amorphous In-Zn-O with In:Zn = 5:1, Zn atom (neighbours O at 1.95, 2.05, 2.05 and 2.19 Å; H at 1.89 Å; nearest metal In at 3.06 Å; 1.89 Å from the defect) at an O vacancy holding one H (charge +1; as H on metal; the missing O was bonded to 3 In and 1 Zn; nearest metals In at 1.8 Å, In at 2.0 Å, Zn at 2.2 Å, In at 2.4 Å and In at 3.4 Å); r2SCAN meta-GGA (remark: such values missed their lab check; a learned potential made the glass; includes a lasting rearrangement of the glass); ⁶⁷Zn C_Q: 15.0 MHz; EFG asymmetry parameter η: 0.80
B1 MgO, substitutional nickel impurity at the magnesium site, charge 0, spin 1, about Oh symmetry, nucleus: O with 5 Mg at 2.10 Å and 1 Ni at 2.11 Å, 2.11 Å from the atom with the most spin, mean of 6 alike; r2SCAN on HSE06 geometries (remark: in a test radical the isotropic part was over 25% off the all-electron value); isotropic ¹⁷O hyperfine constant A_iso: -19.9 MHz; anisotropic ¹⁷O hyperfine coupling constant b (A∥ = a + 2b): -5.51 MHz
amorphous 1:3:6 indium-gallium-zinc oxide, Zn atom (bonded to 3 O and 1 H; to 4 O without the defect; 1.69 Å from the defect) at an O vacancy holding one H (charge +1; as H on metal; the missing O was bonded to 4 Zn; nearest metals Zn at 1.8 Å, Zn at 2.1 Å, Zn at 2.7 Å, Zn at 2.8 Å and Ga at 3.5 Å); HSE06 on r2SCAN geometries (remark: such values missed their lab check; a learned potential made the glass); ⁶⁷Zn C_Q: -10.4 MHz
orthorhombic Si2 Ti1 (space group Fddd, No. 70), randomly distributed Cl_Si substitutional defects, 11.9 defects per 100 lattice sites, i.e. 18% of the Si sublattice; r2SCAN on PBEsol geometries; estimated relative weight of Ti states in the Fermi-level PDOS: 79 %; estimated relative weight of Si states in the Fermi-level PDOS: 17 %; estimated relative weight of Cl states in the Fermi-level PDOS: 5 %
lone strontium adatom on suspended monolayer 1H-MoSe2 with one Mo and three of its coordinating Se atoms missing, cut from the upper surface; HSE06+rVV10 on r2SCAN+rVV10 geometries (remark: not checked against measurements; leaving the opening costs more); through-sheet diffusion barrier from above, starting at the landing site: 0.85 eV; through-sheet diffusion barrier from below, starting at the landing site: 1.08 eV; energy barrier for passing through the monolayer from its lowest-energy site: 1.26 eV
amorphous In-Ga-O with In:Ga = 2:1, O atom (bonded to 2 In and 1 Ga; to 3 In and 1 Ga without the defect; 3.60 Å from the defect) at interstitial H (charge -1; as a hydroxyl; nearest metals In at 2.5 Å, Ga at 2.6 Å, In at 2.6 Å, In at 2.7 Å and In at 3.3 Å); LAK on r2SCAN geometries (remark: such values missed their lab check; a learned potential made the glass; metals trap two of the electrons, and in HSE06 such forms are almost never as stable as charge +1); ¹⁷O quadrupole coupling C_Q (eQV_zz/h): 4.03 MHz
amorphous 3:2:1 indium-gallium-zinc oxide, O atom (bonded to 3 In and 1 Ga at 1.85 to 2.52 Å), undefected host, quenched structure no. 5; HSE06 on r2SCAN geometries (remark: such values missed their lab check; a learned potential made the glass); ¹⁷O quadrupole coupling C_Q (eQV_zz/h): 3.16 MHz
hydroxylated α-Al2O3(0001), with 15.3 bridging OH per nm², Zr atom (in Cl2Zr; bonded to 2 Cl, and to 3 O of the surface) of the adsorbed product of the step O-H* + O-ZrCl3* → (O)2ZrCl2* + HCl (earlier: ZrCl4 binds at O-H and loses Cl as HCl), coverage 0.73 per nm²; r2SCAN ΔSCF on r2SCAN+rVV10 geometries (remark: its lab check passed, but had no case like this; its calibration, in a metal, may not carry over; the product may have lower forms; less sure for a transition metal in a compound); Zr 3d5/2 core ionization energy (relative to the vacuum level of the surface with no adsorbate, calibrated using one experimental peak): 185.93 eV
otherwise H-covered Si(001)-2×1, reaction GeCl4(g) → GeCl3* + Cl* (dissociative adsorption) at neighbouring atoms of two dimers in one row (bare Si and bare Si), 2.36 nm² cell; transition-state theory on r2SCAN+rVV10 (remark: this method missed its lab check on barriers; a lower path may exist); log10 of the surface reaction rate constant in s⁻¹, starting from the adsorbed state, at 800 °C: 11.7; log10 of the surface reaction rate constant in s⁻¹, starting from the adsorbed state, at 1000 °C: 11.8
amorphous phase of ZnSnO3, reaction Zn-O + H2O → Zn-OH + H-O of one molecule with one Zn-O bond, at one 2.06 Å bond picked as typical, with the attacked Zn bonded to 4 O, and the leaving O to 3 Zn and 1 Sn at angles of 86°, 109° and 118° to the bond, before the molecule comes; r2SCAN+rVV10 (remark: a learned potential made the glass); attacked-Zn Bader charge: 1.30 e; Bader charge of the leaving oxygen: -1.29 e
4H-SiC (space group P63mc), B on Si's site next to Be on Si's site, 4H polytype, charge 0, spin 1/2, on the hexagonal site of Si and the hexagonal site of Si, about C1 symmetry, nucleus: Si with 4 C at 1.87 to 1.90 Å, 1.87 Å from the atom with the most spin; HSE06 hybrid DFT (remark: the cell is far too small for this state); site spin magnetisation (Voronoi-cell integration): 0.001 electrons; s-orbital spin population in the atom's PAW sphere: -0.001 electrons; site-projected net spin of p character (PAW sphere): -0.001 electrons; integrated d spin density inside the atomic PAW sphere: 0.004 electrons
gaseous CuBr2, name: copper dibromide; B2GP-PLYP-D3(BJ)//ωB97X-D3(BJ) (remark: this method's mean absolute error is over its lab check's limit; the double hybrid and the other functionals disagree); adiabatic electron affinity Eea: 4.97 eV